With r2SCAN+DMFT at 600 K with a fixed double counting and no 4f levels on trivalent Ce, we obtain for skutterudite CeRu4P12 a relative DMFT spectral weight of the magnetic ions at the poorer gap edge (taken as 0 for no gap or a gap set by a wide band) of 0.00 %.
With HSE06 hybrid DFT, we obtain for TiV2O6 (P42/mnm, no. 136) a net spin moment of 0.22 Bohr magnetons per atom.